Simulation summary

* SrPbAlTaO6 (space group F-43m): MACE-MPA-0 (machine-learned potential) incompressibility 163 GPa
* Sc3CoAl3Sn2 (space group P-62m, hexagonal): DFT (PBEsol) incompressibility 92 GPa
* gamma-CuBr (space group F-43m, cubic), P = 1 GPa: DFT (PBEsol) incompressibility 60 GPa [measured: CuBr (F-43m) at ambient pressure: bulk modulus 38.7 GPa]
* KScIn2I5Cl (space group P1, triclinic): DFT (PBEsol) incompressibility 12 GPa